Q: What does HSE06 hybrid DFT give for In6WO12 (R-3, No. 148) ((0001) plane strained biaxially by -1.5%)?
A: The calculated band gap is 3.8 eV.

Task: estimate the MACE-MPA-0 (machine-learned potential) result for AgInRuH6 (P312, No. 149) (remark: doubtful: the cell is unstable against strain in DFT).
Answer: elastic stiffness constant C11 158.5 GPa, elastic stiffness constant C12 107.6 GPa, elastic stiffness constant C13 27.12 GPa, elastic stiffness constant C33 80.42 GPa and elastic stiffness constant C44 -5.92 GPa

Q: What does r2SCAN meta-GGA give for V2TaC2 (C2/c)?
A: The E_form is -0.6 eV/atom.

Q: What does PET-OMat-S (machine-learned potential) give for CdZn4Te5 (P3m1)?
A: The elastic stiffness constant C44 is 16.47 GPa, the isotropic Poisson ratio (VRH) is 0.299, the speed of sound (longitudinal, polycrystalline) is 3.485 km s⁻¹, the transverse sound velocity vt of the polycrystalline aggregate is 1.865 km s⁻¹ and the Debye temperature from elastic wave velocities is 197.6 K.

Q: What does HSEsol give for LaFe2Ge2 (I4/mmm, No. 139)?
A: The minimum optical phonon frequency ω_min at the Γ point (imaginary modes negative) is 111.5 1/cm.

Task: estimate the BEEF-vdW result for BaCaSbF (P4/nmm, No. 129) (remark: without LO-TO splitting).
Answer: highest-frequency Γ mode without LO–TO splitting 225 1/cm

Q: What does rVV10 give for Bi3SbS4Te2 (Cm)?
A: The calculated band gap is 0.5 eV.

Task: estimate the r2SCAN meta-GGA result for FrAgO2 (Cmcm) (remark: doubtful).
Answer: effective mass of electrons 1.59 m0

Q: What does r2SCAN meta-GGA give for InGa2AsSb2 (P3m1, No. 156) ((0001) plane strained biaxially by -1.2%)?
A: The a-axis lattice constant is 4.281 Å, the unit-cell parameter c is 10.73 Å, the D_calc is 5.582 g cm⁻³, the mean distance to the closest neighbouring atom is 2.614 Å, the minimum first-shell distance around As is 2.574 Å and the longest center-to-vertex distance in the As coordination polyhedron is 2.636 Å.

Q: What does rVV10 give for ScTlTe3 (Cmc21)?
A: The E_form is -0.6 eV/atom.

Q: What does GGA-PBEsol give for Ba2TaO4 (I4/mmm) (at 4 GPa)?
A: The minimum optical phonon frequency ω_min at the Γ point (imaginary modes negative) is 96.76 1/cm.

Q: What does r²SCAN-L give for Ti3Mo2 (R-3m, No. 166) ((0001) plane strained biaxially by +1%)?
A: The cell volume per atom is 16 Å3/atom.

Task: estimate the rVV10 result for TaMn4Ru (F-43m, No. 216) ((111) plane strained biaxially by -2%).
Answer: density of electronic states g(E) within roughly 0.2 eV on either side of the Fermi level 1.030 states/eV per atom, total energy per atom referenced to zero strain 15.88 meV/atom and ⟨σ∥⟩ (tension positive) -10.17 GPa

Task: estimate the GGA-PBEsol result for NbFe5 (F-43m, No. 216) (at a pressure of 6 GPa).
Answer: cell volume per atom 12 Å3/atom

Q: What does GGA-PBEsol give for cadmium(II) telluride (P42/mnm, No. 136)?
A: The calculated band gap is 0.8 eV.
Experimentally, CdTe (phase not stated) has a band gap of 1.44 eV (298 K, one of two polymorphs).

Q: What does HISS+SOC give for Na3H2At (I4/mmm, No. 139) ((001) biaxial strain, ε∥ = +2%, ε⊥ = 0)?
A: The calculated lowest direct bandgap is 4.209 eV.